DFT results

Within DFT (HSE06), Fe2GaVO6 [R3] (start: HSE06) is found to have an Eg (HSE06 starting point for G₀W₀) of 1.92 eV.

NaCuMnGeO4 [I-4] (start: HSE06) was studied in DFT (HSE06), where its Eg (HSE06 starting point for G₀W₀) equals 1.68 eV.

Within DFT (HSE06), trirutile Ta2VO6 (start: HSE06) is found to have an Eg (HSE06 starting point for G₀W₀) of 1.55 eV.

infinite-layer CaCuO2 was studied in DFT (HSE06), where its Eg (HSE06 starting point for G₀W₀) equals 2.44 eV.

Within DFT (HSE06), CuMn(CO3)2 [C2/m] is found to have an Eg (HSE06 starting point for G₀W₀) of 2.87 eV.